With PBE, we obtain for ReB2 in Pmmn, #59 a formation energy from the elements of -0.36 eV/atom.

With r2SCAN, we obtain for Zr5Sb4 in P63/mcm a formation energy from the elements of -0.78 eV/atom.

With r2SCAN, we obtain for SrCoIn5 in P4/mmm, #123 a formation energy from the elements of -0.20 eV/atom.

With PBE, we obtain for Sr3La6Co2N9 in I4/mmm, #139 a formation energy from the elements of -0.96 eV/atom.

With r²SCAN+rVV10, we obtain for AgBiTe2 in P2_12_12_1, #19 a formation energy from the elements of -0.15 eV/atom.

Calculations on LiBaBi in P-6m2, #187 with r2SCAN yield a formation energy from the elements of -0.98 eV/atom.

Calculations on Yb3AgIn2 in P-3m1, #164 with r2SCAN yield a formation energy from the elements of -0.53 eV/atom.

Calculations on Zr5Si3C in P63/mcm with PBE yield a formation energy from the elements of -0.88 eV/atom.

Calculations on Ag2O3 in Fdd2, #43 (ISPIN = 1) with HSE06 yield a formation energy from the elements of 0.28 eV/atom. Experiment gives Ag2O3 (Fdd2) a formation enthalpy of 33.9 kJ/mol (298 K).

With r2SCAN, we obtain for elpasolite K2NaNiF6 a formation energy from the elements of -2.70 eV/atom.

With r2SCAN, we obtain for alpha-Cs3Sb2Cl9 in P-3m1, #164 a formation energy from the elements of -1.65 eV/atom.

Calculations on U4CPS2 in R-3m with HSE06 yield a formation energy from the elements of -1.54 eV/atom.

Calculations on AgPb2SbSe4 in Cmmm, #65 with r²SCAN+rVV10 yield a formation energy from the elements of -0.40 eV/atom.

Calculations on Zr2TiAl in Fm-3m, #225 with PBE yield a formation energy from the elements of -0.17 eV/atom.

With r2SCAN, we obtain for Rb2BiInF6 in C2/m a formation energy from the elements of -2.63 eV/atom.

With r2SCAN, we obtain for YMgAg in P-62m, #189 a formation energy from the elements of -0.28 eV/atom.

Calculations on Ca5Mn4O10 in C2/m, #12 with r²SCAN+U yield a formation energy from the elements of -2.58 eV/atom.

Calculations on ScRu2Al in Fm-3m, #225 with PBE yield a formation energy from the elements of -0.54 eV/atom.

Calculations on LiTl3Cl4 in I-43m, #217 with r²SCAN+rVV10 yield a formation energy from the elements of -1.40 eV/atom.

With r2SCAN, we obtain for RbNaHfF6 in F-43m, #216 a formation energy from the elements of -3.66 eV/atom.

Calculations on Hf2IrGe in P2_1/m, #11 with PBE yield a formation energy from the elements of -0.68 eV/atom.

Calculations on LiScSe2 in C2/m, #12 with r²SCAN+D4 yield a formation energy from the elements of -1.80 eV/atom.

With PBE, we obtain for Ba2Mg2Sb2Se in R-3m a formation energy from the elements of -1.16 eV/atom.

With r2SCAN, we obtain for CaHfO3 in Imma, #74 a formation energy from the elements of -3.63 eV/atom. As measured, CaHfO3 (Pnma) has a formation enthalpy of -433 kcal/mol (298 K).